PBEsol gives CoPt4Ni in P4/mmm, #123 a N(E) within ~0.2 eV of EF of 1.206 states/eV per atom, a spin polarization P close to the Fermi level of -44.68 %, a polycrystalline shear modulus in the Voigt-Reuss-Hill approximation of 109.5 GPa, a Hill-averaged Young's modulus of 288.6 GPa, a second-order elastic constant C11 of 471.0 GPa and a second-order elastic constant C12 of 141.4 GPa.
Measurements on MnAu4 (I4/m) find an ordered moment of 4.15 μB (for Mn, ordered alloy). PBEsol+SOC gives MnAu4 in I4/m a N(E) within ~0.2 eV of EF of 0.325 states/eV per atom, a max. atomic spin moment ms of 3.917 Bohr magnetons and a magnitude of the largest atomic orbital magnetic moment of 0.010 Bohr magnetons.
rSCAN predicts that CoNiSi2 in Pmn21, #31 has a N(E) within ~0.2 eV of EF of 0.306 states/eV per atom.
PBEsol predicts that NiZnGa in Imma has a N(E) within ~0.2 eV of EF of 0.357 states/eV per atom, a polycrystalline shear modulus in the Voigt-Reuss-Hill approximation of 56.71 GPa, a Hill-averaged Young's modulus of 146.9 GPa, a Poisson's ratio (Voigt–Reuss–Hill average) of 0.295, a polycrystalline longitudinal elastic wave velocity vl of 5.158 km/s and a transverse elastic wave velocity in the polycrystal of 2.780 km/s.
PBEsol predicts that molybdenum triboride in R-3m, #166 (under biaxial strain of +1.6% in the (0001) plane) has a N(E) within ~0.2 eV of EF of 0.118 states/eV per atom, an elastic strain energy of 8.526 meV/atom and a mean in-plane stress σ∥ (positive = tensile) of 9.237 GPa.
r2SCAN gives Sc2Ru3Pt in R-3m, #166 a N(E) within ~0.2 eV of EF of 0.637 states/eV per atom, a polycrystalline shear modulus in the Voigt-Reuss-Hill approximation of 75.60 GPa, a Hill-averaged Young's modulus of 201.7 GPa, a second-order elastic constant C11 of 312.5 GPa, a second-order elastic constant C12 of 192.0 GPa and a second-order elastic constant C13 of 121.9 GPa.
r2SCAN+D3(BJ) predicts that TlGaPBi in Cc, #9 has a N(E) within ~0.2 eV of EF of 0.023 states/eV per atom.
vdW-DF-cx predicts that dititanium carbide in Cmcm, #63 has a N(E) within ~0.2 eV of EF of 0.520 states/eV per atom.
HSEsol gives dihafnium silicide in I4/mcm, #140 a N(E) within ~0.2 eV of EF of 0.333 states/eV per atom.
LDA (VWN) gives ZrTiZnGa in I-4m2, #119 a N(E) within ~0.2 eV of EF of 0.822 states/eV per atom and an average vF of 3.111 10⁵ m/s.
rev-vdW-DF2 predicts that V8Ir in I4/mmm has a N(E) within ~0.2 eV of EF of 1.115 states/eV per atom.
HSE06 predicts that LiCu6In in P-6m2 has a N(E) within ~0.2 eV of EF of 0.175 states/eV per atom.
PBEsol gives Nb5Hf in C2/m, #12 (uniaxial [100] strain of -0.5%) a N(E) within ~0.2 eV of EF of 1.533 states/eV per atom, an elastic strain energy of 0.094 meV/atom and an applied uniaxial stress (σ > 0 for tension) of -0.322 GPa.
PBEsol gives Ir2PtCuAl2 in C2, #5 a N(E) within ~0.2 eV of EF of 0.466 states/eV per atom, a polycrystalline shear modulus in the Voigt-Reuss-Hill approximation of 107.4 GPa, a Hill-averaged Young's modulus of 279.6 GPa, a directionally averaged bare plasma frequency of 5.586 eV, a product of resistivity and electron mean free path, averaged over directions of 9.931 10⁻¹⁶ Ω m² and a Poisson's ratio (Voigt–Reuss–Hill average) of 0.302.
rVV10 gives TiTaNb2Mo4 in R-3m a N(E) within ~0.2 eV of EF of 0.957 states/eV per atom.
HISS+SOC predicts that Co2Sn3Pb in Fmm2, #42 (under 6 GPa) has a N(E) within ~0.2 eV of EF of 0.286 states/eV per atom.
r2SCAN+SOC predicts that Rh2AgIn in P4/mmm, #123 has a N(E) within ~0.2 eV of EF of 0.919 states/eV per atom and an average vF of 3.588 10⁵ m/s.
r2SCAN-L gives CaAg2In in Fm-3m, #225 (under 3 GPa) a N(E) within ~0.2 eV of EF of 0.432 states/eV per atom and an average vF of 8.016 10⁵ m/s.
PBEsol gives MgAuIn in F-43m, #216 (lattice fixed to that of MgPtIn) a N(E) within ~0.2 eV of EF of 0.372 states/eV per atom and an average vF of 11.19 10⁵ m/s.
r2SCAN gives CaYAu2Ga4 in Amm2, #38 a N(E) within ~0.2 eV of EF of 0.221 states/eV per atom.
MS-B86bl gives Au2AgZn in P4/mmm (at 9 GPa) a N(E) within ~0.2 eV of EF of 0.277 states/eV per atom and an average vF of 10.03 10⁵ m/s.
r2SCAN+rVV10 predicts that CrSnO2 in P63/mmc, #194 has a N(E) within ~0.2 eV of EF of 0.101 states/eV per atom, a spin polarization P close to the Fermi level of 4.37 % and a max. atomic spin moment ms of 2.622 Bohr magnetons.
PBEsol+SOC predicts that Sn2PbSi5 in P-42m, #111 (uniaxial [001] strain of -2.25%) has a N(E) within ~0.2 eV of EF of 0.034 states/eV per atom.
HSE06 gives SrCuGe3 in I4mm, #107 a N(E) within ~0.2 eV of EF of 0.193 states/eV per atom.
optB86b-vdW gives ordered Zn2PdGa0.5Al0.5 in P-6m2, #187 a N(E) within ~0.2 eV of EF of 0.237 states/eV per atom.
LDA predicts that PbHgSn2Se4 in Pmmm, #47 has a N(E) within ~0.2 eV of EF of 0.173 states/eV per atom.
WC predicts that cobalt disilicide in P4/mmm, #123 has a N(E) within ~0.2 eV of EF of 0.569 states/eV per atom, an average vF of 3.022 10⁵ m/s, a spin polarization P close to the Fermi level of -29.61 % and a max. atomic spin moment ms of 0.169 Bohr magnetons.
PBEsol gives V3CuN in Pm-3m, #221 a N(E) within ~0.2 eV of EF of 1.026 states/eV per atom, a polycrystalline shear modulus in the Voigt-Reuss-Hill approximation of 95.81 GPa, a Hill-averaged Young's modulus of 253.2 GPa, a second-order elastic constant C11 of 405.2 GPa, a second-order elastic constant C12 of 151.9 GPa and a second-order elastic constant C44 of 79.40 GPa.
r2SCAN+rVV10 predicts that MnCo2FeN in P4/mmm, #123 has a N(E) within ~0.2 eV of EF of 0.584 states/eV per atom, a spin polarization P close to the Fermi level of -59.41 % and a max. atomic spin moment ms of 3.207 Bohr magnetons.
r2SCAN gives rock-salt germanium carbide in Fm-3m, #225 a N(E) within ~0.2 eV of EF of 0.394 states/eV per atom, an average vF of 7.146 10⁵ m/s and a ΔE (vs. R3m phase) of 938.6 meV/atom.
TM gives Ti2PtAl3 in Cmmm, #65 a N(E) within ~0.2 eV of EF of 0.649 states/eV per atom.
r2SCAN+rVV10 gives WPtNi2 in I-4m2, #119 a N(E) within ~0.2 eV of EF of 0.615 states/eV per atom and an average vF of 3.350 10⁵ m/s.